DFT results

cubic Ru₂FeSi(211) surface [Fm3̄m] by r²SCAN+rVV10 => surface energy 3.14 J/m²
Y3Mg2Pd3 [Cmcm], (010) surface by r²SCAN => work function 3.34 eV
NaZn2GaSe4 [I-42m] by r²SCAN+rVV10 => share of the equilibrium shape on {001} 1.2 %
triclinic Cu₆Zn₂Ge [P1̄] by r²SCAN => net moment 0.00 μB per atom
TiNiIr2 [P4/mmm], (110) surface, no spin by r²SCAN => surface energy 2.90 J/m²
LiHf3As4 [P2/c] by r²SCAN => bulk modulus 98 GPa
LaTaON2 [Fmmm] by HSE06 => complexity factor of the electrons in HSE06 5.8, electron mass in HSE06, in the lightest direction 0.21 mₑ, electron mass in HSE06, in the heaviest direction 5.38 mₑ, least vertical distance from the electrons' band to the next, near its edge, in HSE06 0.16 eV, assured complexity factor of the electrons in HSE06 3.9, assured density-of-states mass of the electrons in HSE06 0.84 mₑ
hexagonal DyZnAl [P6₃/mmc] by r²SCAN => energy of formation -0.51 eV per atom
orthorhombic TcAl₆ [Cmcm] by LDA => volume 15.6 Å³ per atom
tetragonal Pr₂Ni₂In(201) surface [P4/mbm] by r²SCAN => adsorption energy of O by r2SCAN -1.67 eV, adsorption energy of C by r2SCAN 1.91 eV, adsorption energy of C less that of O by r2SCAN 3.58 eV
orthorhombic AgSbSe [Pnma] by HSE06 with spin-orbit coupling => band gap by HSE06 with spin-orbit coupling 0.47 eV, inversion energy by HSE06 (negative if inverted) 0.47 eV
orthorhombic SrErAgSe₃ [Cmcm], H interstitial by the study of a defect (r²SCAN+rVV10, against HSE06's band edges) => defect's formation energy in mid-gap, under the growth that favours it 2.03 eV, formation energy of interstitial H⁺ at the valence-band top 0.95 eV
ZnC2S2O6F6 [R-3] by HSE06+D3 => net moment 0.00 μB per atom
kesterite Cu₂ZnSiS₄ [I4̄] by HSE06 => computed least direct gap 2.99 eV [observed: Cu2ZnSiS4 (wurtz-stannite, Pmn21): smallest direct gap 3.48 eV (single crystal, E parallel to c, extrapolated to 0 K, piezoreflectance)]
cubic Ti₇WN₈ [Fm3̄m] by r²SCAN => bulk modulus 309 GPa
BaAg2SiS4 [I222] by r²SCAN+rVV10 => energy of the cheapest swap of two unlike atoms 1.46 eV